First-principles data

HSE06 hybrid DFT predicts that a near-interface H-decorated C_Si defect in the polar-face SiO$_2$/4H-SiC stack (6.4 Å into the 4H-SiC from interface 2, the C face, (000-1), of 4H-SiC against SiO2) (remark: one site in one model; not checked against measurements) has a binding energy relative to an isolated H atom with the Fermi level at the conduction band minimum of 4H-SiC (positive = bound) of 2.06 eV.